{"formula": "Si-doped Rh Σ5 (310)[001] symmetric tilt grain boundary (fcc)", "case": "Rh-site substitution, d = 1.8 Å from the GB plane, GB area per solute 0.91 nm²", "xc": "r²SCAN", "remark": "this method missed its lab check", "energy change on moving the solute from a substitutional site in bulk Rh to the segregation site [eV]": -0.68}